| crystal | symmetry | case | functional | remark | result |
|---|---|---|---|---|---|
| Y4PtAl3 | Pmm2 | Ir substituting for Pt, 1 in 4 | optB88-vdW | doubtful: it includes the strain energy of another functional's geometry | energy of substitution 0.77 eV |
| ordered MoSe$_{1.5}$Te$_{0.5}$ | - | sulfur dopant on a selenium site (site 2 of 3) in a sheet, substitution level 1/18 | HSE06 | doubtful | CBM depth below vacuum 4.06 eV |
| Ti$_{5}$Se$_{4}$(110) slab | I4/m | 13.6 Å slab | HSE03 | - | calculated energy gap 0.00 eV |
| Sr3BiS4 | I4/mmm | (100) surface, 12.0 Å film | r2SCAN | - | calculated energy gap 0.00 eV |
| Hf$_{3}$V$_{2}$W$_{4}$ | Immm | - | PET-MAD-S 1.6 (machine-learned potential) | - | mean atomic volume 17.2 Å³/atom |
| ordered W$_{0.625}$Mo$_{0.375}$(110) slab | P4/mmm | 6.7 Å slab | PBEsol | - | calculated energy gap 0.00 eV |
| V$_{2}$Mn$_{3}$CoSi$_{2}$ | R3m | neutral missing vanadium atom (next to 1 Co and 7 Mn), 32 atoms per supercell | r2SCAN | doubtful | average outward displacement of the defect's nearest neighbors -0.067 Å; largest displacement magnitude among host-lattice atoms 0.084 Å |
| IrSbTe(001) slab | P2$_{1}$3 | 6.4 Å slab | TASK | - | ionisation energy 4.73 eV |
| Pt$_{3}$AuSb$_{8}$ | R$\bar{3}$ | - | PET-OMat-S (machine-learned potential) | without LO-TO splitting | top zone-centre optical mode 181 1/cm |
| Hf2Pt9Ga | P4/mmm | neutral Pt vacancy (site 3 of 4), 24-atom cell, from the pure elements | r2SCAN+SOC | doubtful: it includes the strain energy of another functional's geometry | energy of formation 2.19 eV |
| PdNiIn2Bi | P3m1 | (11-20) surface, 8.9 Å film | r2SCAN+rVV10 | doubtful: it includes the strain energy of another functional's geometry | surface energy σ 0.91 J m⁻² |
| ordered In$_{0.5}$Ga$_{0.5}$As$_{0.25}$Sb$_{0.75}$(11$\bar{2}$0) slab | P3m1 | 6.6 Å slab | r2SCAN+D3(BJ) | - | surface energy σ 0.51 J m⁻² |
| Ga$_{2}$Se$_{5}$ | C2/m | - | PET-OMAD-S+D3(BJ) (machine-learned potential) | - | mean atomic volume 22.4 Å³/atom |
| MgYPd$_{2}$ | P4/mmm | lead dopant on a magnesium site, substitution level 1/8 | HSE06 | doubtful: it includes the strain energy of another functional's geometry | energy of substitution 0.71 eV |
| Ca$_{3}$MnN$_{4}$ | Pmn2$_{1}$ | sodium dopant on a calcium site (site 1 of 2), substitution level 1/12 | r2SCAN | - | energy of substitution 1.98 eV |
| Zn2Au2LaMg (11-20) | P-3m1 | 6.7 Å thick film | PBEsol | - | near-Fermi-level density of states (DOS, window half-width ≈ 0.2 eV) 0.660 states/eV per atom |
| Sc$_{3}$AgIn$_{2}$ | P$\bar{3}$m1 | - | HSE12s | - | near-Fermi-level density of states (DOS, window half-width ≈ 0.4 eV) 0.548 states/eV per atom |
| AgPSe | Pnma | - | LDA | - | near-Fermi-level density of states (DOS, window half-width ≈ 0.4 eV) 0.152 states/eV per atom |
| Ba$_{6}$Ru$_{2}$N$_{6}$O | R$\bar{3}$ | - | HSE06 | doubtful: the cells may be in different spin or electronic states, so their differences needn't come from the stated change | mean atomic volume 21.4 Å³/atom |
| Au$_{6}$Ag$_{2}$Ge | Cmmm | neutral antisite silver on the gold sublattice (next to 2 Ag, 7 Au and 2 Ge), 27-site supercell, all Δμ = 0 relative to the elemental phases | r2SCAN+SOC | doubtful: the cells may differ in a second way, such as a distortion that only some of them made, so their differences needn't come from the stated change | energy of formation -0.18 eV |
| CsYLuBr$_{7}$ | Amm2 | - | HSE06 | - | ΔE$_{f}$ -2.08 eV per atom |
| ordered Ge$_{1.5}$Si$_{1.5}$C | Pm | - | GFN1-xTB (tight binding) | - | near-Fermi-level density of states (DOS, window half-width ≈ 0.4 eV) 0.206 states/eV per atom |
| BeSnPSb | Cc | - | PBEsol | - | mean atomic volume 23.2 Å³/atom |
| Ba3Sr3Ca | P63/m | (0001) surface, 10.3 Å film | r2SCAN | - | near-Fermi-level density of states (DOS, window half-width ≈ 0.2 eV) 1.639 states/eV per atom |